[HSE06 ΔSCF on r2SCAN geometries] a-InGaZnO4 cooled at a rate of 3 × 10¹² K/s, O atom (neighbours Ga at 1.90 Å (which has 4 O), In at 2.20 Å (7 O), In at 2.21 Å (6 O), In at 2.57 Å (6 O); 3.27 Å from the defect) at an O vacancy (charge 0; the missing O was bonded to 2 Ga and 1 Zn; nearest metals Ga at 1.4 Å, Zn at 1.4 Å, Ga at 2.1 Å, Zn at 3.5 Å and Zn at 3.6 Å) (remark: not checked against measurements; a learned potential made the glass): EB(O 1s) − ⟨EB(O 1s, defect-free film)⟩ = -0.55 eV